Computed values

At the HSE06@PBE level, trigonal In2GaP3 [No. 156] shows a computed electronic band gap of 1.32 eV. At the GGA-PBEsol level, Al5AsP4 [Cm] shows an atomic volume of 21.0 Å^3/atom. According to GGA-PBE, the (11-20) surface of Sr2N [R-3m] (9.6 Å film) has an average nearest-neighbor distance ⟨dNN⟩ of 2.434 Å, a vertical distance between the film's topmost and bottommost nuclei of 7.766 Å and a minimum interatomic distance of 2.346 Å. According to GGA-PBE, antimony incorporated on the germanium sublattice (site 1 of 2) in rhombohedral SnSi4C3Ge2 [No. 160] (substitution level 1/8) has an a of 3.515 Å, a unit cell dimension c of 44.64 Å, a ⟨dNN⟩ (dopant site, 4-fold coordination) of 2.500 Å and a change in cell volume per atom of 1.121 %. At the PW91 level, tetragonal V2FeCoPd6Ni6 [No. 121] shows a density of states within about 0.4 eV of the Fermi energy of 1.195 states/eV per atom, a spin polarization ratio near the Fermi energy of -36.53 % and a maximum site-projected spin moment of 3.058 μ_B. According to r²SCAN, Na4ZrSnSe6 [P1] (remark: doubtful: it includes the strain energy of another functional's geometry) has an excess enthalpy over a mechanical mixture of P-1 Na2SnSe3 and P-1 Na2ZrSe3 of 9.743 meV per atom. According to r²SCAN, tellurium incorporated on the phosphorus sublattice (site 3 of 6) in monoclinic TaNbP2 [No. 8] (substitution level 1/18) has a density of states within about 0.4 eV of the Fermi energy of 0.239 states/eV per atom. According to GGA-PBE, monoclinic TiVO4 [No. 7] has a magnetic moment of 0.17 μB per atom. According to revPBE, triclinic TaWS4 [No. 1] has a density of states within about 0.4 eV of the Fermi energy of 0.396 states/eV per atom. According to HSE, a tetragonal SrCaTi2O6(100) slab [No. 121] (5.4 Å slab) has an ionization potential of 6.60 eV. At the GGA-PBE level, a neutral aluminum vacancy defect in fluorite-type Al2Cu (24-atom host supercell) shows a density of states within about 0.4 eV of the Fermi energy of 0.330 states/eV per atom. At the SevenNet-l3i5 (machine-learned potential) level, orthorhombic YIn2N3 [No. 71] shows an atomic volume of 13.7 Å^3/atom. At the LDA level, Cs3OCl [Pnma] shows a computed electronic band gap of 1.32 eV. According to vdW-DF-C09, hexagonal TaSSe [No. 186] has a density of states within about 0.2 eV of the Fermi energy of 0.781 states/eV per atom. At the GGA-PBE level, trigonal FeCoSi [No. 164] (-1.2% biaxial strain in the (0001) plane, indexed on the ordered cell) shows an a of 3.898 Å and a unit cell dimension c of 4.906 Å. At the GGA-PBEsol level, a film with its surfaces parallel to the (100) planes of Pd2Au3 (around 8 Å thick, {211} surface in the parent cubic setting, substitutional Ag on the outermost Pd sites) shows an average nearest-neighbor distance ⟨dNN⟩ of 2.791 Å, a geometric thickness (center to center of the outermost atoms) of 7.216 Å and a separation between a replacement atom and the closest atom in the rest of the thin film of 2.792 Å. At the vdW-DF-cx level, a tetragonal CdZn4Se5(100) slab [No. 119] (6.1 Å slab) shows a CBM depth below vacuum of 3.53 eV. At the GGA-PBE level, the (110) surface of LaVN2F2 [Imma] (10.7 Å film) shows a computed electronic band gap of 1.52 eV. At the GGA-PBEsol level, cubic MnFeNi6 [No. 225] shows a density of states within about 0.4 eV of the Fermi energy of 0.859 states/eV per atom, a spin polarization ratio near the Fermi energy of -21.97 % and a maximum site-projected spin moment of 3.066 μ_B. According to GGA-PBE, trigonal TaNbC2 [No. 164] has a density of states within about 0.4 eV of the Fermi energy of 0.404 states/eV per atom. According to GGA-PBEsol, a neutral titanium vacancy defect in rhombohedral TiTa2NbC4 [No. 160] (32-atom host supercell) has a density of states within about 0.4 eV of the Fermi energy of 0.303 states/eV per atom. According to GGA-PBEsol, a neutral O vacancy (next to 1 Cd and 3 Zn) in MgCdZn2O4 [P3m1] (32-atom cell, from the pure elements) has a ΔEf of 3.44 eV. At the GGA-PBE level, monoclinic Al5Sb2PAs2 [No. 8] shows a hole eff. mass (directional harmonic avg.) of 0.349 m0. According to HSE, silicon incorporated on the phosphorus sublattice (next to 1 Ga and 3 In) in trigonal InGaAlP3 [No. 156] (substitution level 1/12) has a computed widest gap in the density of states around EF of 1.145 eV and a computed HOMO-LUMO energy gap ΔEHL of 0.000 eV. According to LDA, orthorhombic Fe2PtPd [No. 47] has a density of states within about 0.2 eV of the Fermi energy of 0.691 states/eV per atom, an avg. Fermi velocity vF of 4.169 10⁵ m/s, a spin polarization ratio near the Fermi energy of -39.47 % and a maximum site-projected spin moment of 2.804 μ_B. Experimentally, Cr (bcc, Im-3m) has a mean surface energy of 2.2 J/m². According to MACE-MPA-0 (machine-learned potential), an alpha-Cr(110) slab (8.0 Å slab) has a surface energy γ of 3.07 J/m2. At the LDA level, a tetragonal LiFeP(100) slab [No. 129] (9.1 Å slab) (remark: doubtful: it includes the strain energy of another functional's geometry) shows a surface energy γ of 1.96 J/m2. According to GGA-PBEsol, an orthorhombic InGa2N3(100) slab [No. 36] (5.0 Å slab) has an average nearest-neighbor distance ⟨dNN⟩ of 1.902 Å, a vertical distance between the film's topmost and bottommost nuclei of 3.569 Å and a minimum interatomic distance of 1.834 Å. At the PBE+D3 level, the (010) surface of Al2PAs [Cm] (9.9 Å film) shows an ionization potential of 5.34 eV. According to GGA-PBE, monoclinic TaNb3O10 [No. 6] has an atomic volume of 17.7 Å^3/atom. At the GGA-PBEsol level, a MnP-type PdGe(001) slab [No. 62] (12.4 Å slab) (remark: doubtful) shows a density of states within about 0.2 eV of the Fermi energy of 0.405 states/eV per atom. According to LDA, monoclinic Bi4SeS3I4 [No. 6] has a bulk modulus of 27 GPa.